DFT results

(111) face of bare platinum, ordered monolayer of the phosphonic acid C11H25O4P (R-PO(OH)2 → RPO3H* + ½ H2, R = 11-hydroxyundecyl), 1-molecule cell, 3.75 molecules/nm² by optB88-vdW on rev-vdW-DF2 geometries (remark: this kind of calculation missed its lab check; such changes were mostly too negative; noisy by about 0.05 eV) → WF shift vs. uncoated substrate -1.30 eV
bare Al(111), ordered monolayer of the phosphonic acid C18H39O3P (R-PO(OH)2 → RPO3H* + ½ H2, R = octadecyl), 4.15 molecules per nm², 2 per cell by BEEF-vdW on rev-vdW-DF2 geometries (remark: this kind of calculation missed its lab check; such changes were mostly too negative; a thicker slab binds a little more weakly) → WF shift vs. uncoated substrate -1.68 eV
α-Al2O3 (surface orientation (1-102), no adsorbates), ordered monolayer of the carboxylic acid C7H6O2 (R-COOH → RCOO* + H*, R = phenyl, H* on a surface anion), 2-molecule cell, 4.11 molecules/nm² by r2SCAN+rVV10 on rev-vdW-DF2 geometries (remark: this kind of calculation missed its lab check; such changes were mostly too negative) → vacuum level shift ΔE_vac on coating, excluding band bending -2.00 eV
(111) face of bare rhodium, ordered monolayer of the amine C12H27N (R-NH2 → RNH2*, R = dodecyl), 2-molecule cell, 4.6 molecules/nm² by r2SCAN+rVV10 on rev-vdW-DF2 geometries (remark: this kind of calculation missed its lab check; such changes were mostly too negative) → WF shift vs. uncoated substrate -3.17 eV